| Formula | Symmetry | System | Method | Remark | Result |
|---|---|---|---|---|---|
| bare 4H-SiC(11-20) | - | surface Si atom (bonded to 3 C, and to Cl of the adsorbate; 0.1 Å below the adsorbate-free surface's top heavy atom; one of 2 alike) beside reacted SiH2Cl2 (split into ClH2Si (on C and Si) and Cl (on Si)), coverage 0.93 per nm² | r2SCAN ΔSCF on r2SCAN+rVV10 geometries | its lab check passed, but had no case like this; other products may be lower | Si 2p3/2 binding energy (referenced to the vacuum level of the adsorbate-free surface, calibrated to one measured line) 105.88 eV; ΔE_B(Si 2p3/2) relative to the substrate line 0.35 eV; initial-state component of the Si 2p3/2 binding energy shift with respect to the substrate line 0.25 eV; final-state component of the Si 2p3/2 CLS (referenced to the substrate line) 0.10 eV |
| HfO2 | Pca21 | Mg on Hf's site next to Ta on Hf's site, charge -2, spin 1/2, about C1 symmetry | r2SCAN on HSE06 geometries | the electron may be partly the host's own | net unpaired spin on all hafnium atoms combined 0.09 electrons; net unpaired spin on all magnesium atoms combined 0.00 electrons; net unpaired spin on all oxygen atoms combined 0.24 electrons; net unpaired spin on all tantalum atoms combined 0.68 electrons |
| 2H-aluminum nitride | - | oxygen–oxygen defect pair (O_N–O_N), charge 0, C1 symmetry, atom: the defect's O with the shorter distance to its nearest Al, with 3 Al as neighbours | r2SCAN meta-GGA | - | highest single-atom vibrational wavenumber with all other atoms frozen 628 cm⁻¹; second-highest vibrational wavenumber from the single-atom partial Hessian (all other atoms frozen) 608 cm⁻¹; Einstein wavenumber along the softest principal axis (all other atoms fixed) 355 cm⁻¹ |
| added nitrogen atom in amorphous Ta4N | - | in one cell, at the most stable site, with nearby atoms Ta 2.08, Ta 2.09, Ta 2.11, Ta 2.14, Ta 2.15 Å away | r2SCAN meta-GGA | a learned potential made the glass | QTAIM charge on N -1.69 e; approximate partial volume of N 5.1 Å³; maximum host-atom displacement (Ta atom) 0.13 Å |
| extra Cd atom in porous organosilicate glass (SiCOH) with two methyl groups to three Si | - | charge 0, mean over cells | PBEsol on r2SCAN geometries | not checked against measurements; the glass is a bond-switching model | E_m (10 Å, from lowest-energy site) 0.05 eV |
| cobalt aluminide | Pm-3m | bound P–vacancy pair, with the vacancy on the Co site,, P next to 8 Al and 6 Co | r2SCAN meta-GGA | run without spin, though r2SCAN would give the crystal moments | net Bader charge of phosphorus -1.94 e; phosphorus atomic volume V from Bader partitioning 19.5 Å³ |
| corundum (alumina) | - | gallium–vacancy defect pair (Ga_Al–V_O), charge -1, spin 1/2, about C1 symmetry, nucleus: O with 4 Al at 1.83 to 2.00 Å, 2.9 Å from the atom with the most spin | DD-PBE0 on HSE06 geometries | - | ¹⁷O hyperfine coupling (A_xx + A_yy + A_zz)/3 -38.4 MHz; ¹⁷O dipolar hyperfine coupling T (A∥ = a_iso + 2T) -4.08 MHz; quadrupolar coupling constant χ of oxygen-17 2.27 MHz; site spin magnetisation (Voronoi-cell integration) 0.032 electrons |
| tetragonal SrTiO3(001) with SrO termination, initially bare, after uptake of 0.8 HF/nm² | - | 1.21 nm² cell | HSE06//r2SCAN+rVV10 | - | shift of the vacuum level from the unmodified surface, relative to the potential deep in the slab 0.56 eV |
| hexagonal boron nitride | - | carbon–vacancy defect pair (C_N–V_B), at the measured lattice, charge -1, spin 1/2, about C1 symmetry, nucleus: N with 3 B at 1.44 to 1.47 Å, 2.79 Å from the atom with the most spin | r2SCAN on HSE06 geometries | a lower, rearranged state exists; in a test radical the isotropic part was over 25% off the all-electron value | isotropic part of the nitrogen-14 hyperfine tensor 1.62 MHz; nitrogen-14 anisotropic hyperfine parameter (A∥ − a)/2 1.67 MHz |
| a-Si2N2O (1.7 NH2 nm⁻², 3.4 OH nm⁻², 3.4 NH nm⁻²) | - | etch step (*N)(*O)2SiF + HF(g) + NH3(g) → (*N)(*O)SiF2 + *OH + NH3(g) (HF breaking the Si-O back bond, with NH3 as the proton's relay), at the Si that starts bonded to F at 1.59, O at 1.62, O at 1.62 and N at 1.70 Å, whose 1.62 Å bond breaks, 1.18 nm² cell | rev-vdW-DF2//r2SCAN+rVV10 | not checked against measurements; its edge-sharing tetrahedra may be unusually reactive; one patch of a glass that a learned potential made; one site of one small amorphous model; the surface is metastable, as it has a lower form | E_rxn (non-interacting products minus non-interacting reactants) -0.38 eV; reaction energy ΔE_r (free reactants to adsorbed products, desorption excluded) -1.24 eV; E_des of the gaseous product 0.86 eV |
| ZrO2 | Pca21 | polar orthorhombic structure, axes b < c < a, in shear on (001) along [010], other stresses relaxed | r2SCAN meta-GGA | not checked against measurements; the crystal gives way abruptly | engineering shear strain γ_m corresponding to the stress maximum 9.6 % |
| bixbyite indium oxide | Ia-3 | vanadium at the indium position, charge +1, spin 1/2, on the In site with 6 O at a mean 2.19 Å, about C2 symmetry, nucleus: In with 6 O at 2.11 to 2.38 Å, 3.39 Å from the atom with the most spin, mean of 2 alike | r2SCAN on HSE06 geometries | the isotropic part lacks core polarization | ¹¹⁵In isotropic hyperfine constant 30.1 MHz; b(¹¹⁵In) (A∥ = a + 2b) 0.49 MHz |
| indium zinc oxide (amorphous, 5 In per 1 Zn) | - | O atom (of a hydroxyl; neighbours In at 2.23 Å (which has 6 O), In at 2.26 Å (5 O), In at 2.28 Å (5 O); H at 0.984 Å; 0.98 Å from the defect) at interstitial H (charge +1; as a hydroxyl; nearest metals In at 2.4 Å, In at 2.6 Å, Zn at 2.8 Å, In at 2.8 Å and In at 2.8 Å) | LAK on r2SCAN geometries | such values missed their lab check; a learned potential made the glass | ¹⁷O quadrupolar coupling constant C_Q -5.46 MHz; asymmetry η_Q of the quadrupole coupling tensor 0.38 |
| perovskite BaTiO3 with 6 Pb for Ba in 8 formula units | - | one quasi-random cell, stress-free, space group P4mm, pseudocubic axes a ≤ b ≤ c | DFT-LDA | not checked against measurements | a-axis lattice constant 3.881 Å; unit cell parameter b 3.881 Å; lattice constant c 4.018 Å; volume per formula unit 60.51 Å³; mean octahedron–anion–octahedron bond angle 170.7 degrees |
| gaseous SiF3(iPr-amd)⁺ | - | doublet, cation of: (N,N'-diisopropylacetamidinato)trifluorosilane | ωB97X-D3(BJ) | - | shortest Si–F bond length (central atom to ligand) 1.578 Å; longest centre–ligand distance r_max(Si–F) 1.591 Å; shortest Si–N bond length (central atom to ligand) 1.885 Å; longest centre–ligand distance r_max(Si–N) 2.038 Å; smallest ∠(F–Si–F) 101 degrees; largest F–Si–F bond angle 118 degrees |
| cubic Y2O3 | Ia-3 | Ge on Y's site next to a vacancy of O, charge -1, on the Y site with 6 O at 2.25 to 2.33 Å | r2SCAN meta-GGA | - | QTAIM charge of a single Y atom 4.2 Å away from the defect centre 2.20 e; QTAIM charge of a single O atom 4.6 Å away from the defect centre -1.48 e; QTAIM charge of a single Y atom 5.1 Å away from the defect centre 2.19 e; QTAIM charge of a single O atom 5.7 Å away from the defect centre -1.46 e |
| carbon on the nitrogen site near the Al2O3/GaN(0001) interface | - | 4.1 Å into the GaN from interface 1, the Ga face, (0001), of GaN against Al2O3 | TASK | one site in one model; shallow levels aren't counted | charge state with minimum formation energy at the GaN VBM 0.00 e; stable charge state at the CBM of GaN -1 e |
| amorphous In-Ga-Zn oxide (In:Ga:Zn = 1:3:6) | - | Zn atom (bonded to 5 O; 2.85 Å from the defect) at interstitial H (charge +1; as a hydroxyl; nearest metals Ga at 2.2 Å, Zn at 2.3 Å, Zn at 2.3 Å, Zn at 2.7 Å and Zn at 2.8 Å) | HSE06 on r2SCAN geometries | such values missed their lab check; a learned potential made the glass; includes a lasting rearrangement of the glass | C_Q(⁶⁷Zn) 20.4 MHz |
| gaseous Ti(C5Me5)(OMe)3 | - | name: trimethoxo(pentamethylcyclopentadienyl)titanium | binary-encounter-Bethe (BEB) theory on G0W0 levels//ωB97X-D3(BJ) | not checked against measurements | 50 eV total electron ionisation (EI) cross-section 43.4 Å²; 70 eV total electron ionisation (EI) cross-section 46.1 Å²; 100 eV total electron ionisation (EI) cross-section 45.1 Å²; 200 eV total electron ionisation (EI) cross-section 36.1 Å²; 500 eV total electron ionisation (EI) cross-section 21.3 Å²; 1000 eV total electron ionisation (EI) cross-section 12.9 Å² |
| bimolecular gas-phase insertion step GeH2 + Ta(CH3)3Cl2 → Ta(GeH2CH3)(CH3)2Cl2 | - | - | ωB97M-V//ωB97X-D3(BJ) | - | κ_Eckart (highest TS, 100 °C) 1; κ_Eckart (highest TS, 200 °C) 1; κ_Eckart (highest TS, 300 °C) 1; κ_Eckart (highest TS, 400 °C) 1 |
| La-for-Ti substitution in amorphous Ti35Al15N50 | - | mean over sites | PBEsol on r2SCAN geometries | not checked against measurements; a learned potential made the glass | energy of substitution with La and Ti chemical potentials taken from the bulk elements 1.26 eV |
| A-type lanthanum oxide | - | carbon at the oxygen position (C_O), net spin 1 μB at charge +1 and 2 μB at charge 0, in a metastable form at charge 0 | DD-r2SCAN | one charge is never the lowest (negative U); from an extrapolated curve; such values missed their lab check | relaxation energy in charge state 0, from the equilibrium geometry of charge state +1 1.19 eV; Huang–Rhys factor in charge state 0, starting from the geometry of charge state +1 49 |
| substitutionally In-doped w-CdSe (P6_3mc), In on 6.25% of the Cd sites, 1.1×10²¹ cm⁻³ | - | periodic array of neutral dopants, at the undoped r2SCAN+rVV10 lattice, no spin-orbit coupling | LAK on r2SCAN geometries | the same calculation in HSE06 missed its lab check | calculated change in the gap between the host-like VBM and CBM on doping -0.160 eV |
| Al(CH3CH(CH3)O)(CH3O)(CH3) + CH3OH → Al(CH3CH(CH3)O)(CH3O)2 + CH4 (gas phase) | - | - | transition-state theory with Eckart tunneling on PW6B95-D3(BJ)//ωB97X-D3(BJ) | the same calculation in ωB97M-V missed its lab check on rates; overstated, as the saddle lies below the reactants | decadic logarithm of the reaction rate constant in cm³ per molecule per second at 100 °C in the high-pressure limit -13.9; decadic logarithm of the reaction rate constant in cm³ per molecule per second at 200 °C in the high-pressure limit -14.1; decadic logarithm of the reaction rate constant in cm³ per molecule per second at 300 °C in the high-pressure limit -14.2; decadic logarithm of the reaction rate constant in cm³ per molecule per second at 400 °C in the high-pressure limit -14.3 |